reaction Ru(CH3CH)Cp(CO)2* → RuCp(CO)2* + CH3CH* on Ru(10-11) by optB88-vdW//rev-vdW-DF2 (remark: this method puts whole depositions too far uphill) -> ΔE$_{rxn}$ (species adsorbed separately) -0.51 eV